Calculated properties

At the PBEsol+DMFT level, HfMnAu6 (C2/m) shows a max. long-lived d moment (PM state) of 3.871 μB and a largest instantaneous d-shell moment m_inst of 3.949 μB.